Calculated properties

formula; symmetry; case; method; remark; result
SrFeCr2O8; P-3m1; -; optB88-vdW+U; doubtful: the run may have ended in a false, metastable or unconverged electronic or spin state; calculated E_g 0.0 eV
Sc2In3YN6; P3m1; -; GGA-PBEsol; without LO-TO splitting; highest Γ-point phonon frequency 598 cm^-1
Cu2CdSnO4; C2; -; rev-vdW-DF2; -; "optical reflectance for 589 nm light 24.67 %; real refractive index (589 nm) 2.250; 589 nm extinction coefficient 1.177; real refractive index (193 nm) 1.364; 193 nm extinction coefficient 1.071"
Y3Tl; Pm-3m; -1.5% equibiaxial strain in (111); r²SCAN; -; "lattice parameter along the a axis 4.827 Å; crystal density 6.959 g/cm^3; avg. NN distance r_NN 3.383 Å; minimum first-shell distance around Y 3.383 Å; distance from Y to its farthest first-shell neighbor 3.443 Å; out-of-plane strain ε_⊥ for the (111) orientation 1.081 %"
MnPdCo3Ni3; Amm2; -; GGA-PBEsol; -; average volume per atom 11 Å³ per atom
Mo2Cr2C3; C2/m; +0.75% uniaxial strain along [010]; OFR2; -; DOS within ~0.2 eV of E_F 0.700 states/eV per atom
Pt5InGe; P4/mmm; -; HSE; -; "DOS within ~0.2 eV of E_F 0.333 states/eV per atom; Hill shear modulus 73.43 GPa; Young's modulus E in the Hill approximation 197.5 GPa; second-order elastic constant C11 282.7 GPa; second-order elastic constant C12 193.3 GPa; second-order elastic constant C13 165.7 GPa"
Hf2Ir3Ni3; Pmmm; -; GGA-PBEsol; -; formation energy from the elements -0.7 eV/atom
Au2Ag2Ga; P4/mbm; under uniaxial strain of -1% in the [110] direction; GGA-PBEsol; -; average volume per atom 18 Å³ per atom
WV4; I4/m; -; MACE-MPA-0 (machine-learned potential); -; lowest zone-center optical phonon frequency (negative if imaginary) 155.1 cm^-1
Na2Ta2Se3S; P3m1; -; GGA-PBEsol; -; Debye temperature Θ_D from the average sound velocity 312.0 K
FeTlAl; I4mm; -; r²SCAN; -; "DOS within ~0.2 eV of E_F 0.428 states/eV per atom; mean carrier speed at the Fermi energy 5.949 10⁵ m/s; degree of spin polarisation around E_F -10.27 %; largest local spin magnetic moment μ_spin 2.514 μB"
Ni2Ag2In5Bi; P3m1; -1.5% biaxial strain in the (0001) plane; r2SCAN+rVV10; -; average volume per atom 21 Å³ per atom
Hf2VS2Se4; P-3m1; under uniaxial strain of -1.6% in the [0001] direction; GGA-PBEsol; -; "DOS within ~0.2 eV of E_F 0.247 states/eV per atom; degree of spin polarisation around E_F 74.51 %; largest local spin magnetic moment μ_spin 1.526 μB"
SnGe4C7; P3m1; -; r²SCAN; -; average volume per atom 12 Å³ per atom
CaVO2H; P4/mmm; -; HSE; -; calculated E_g 2.1 eV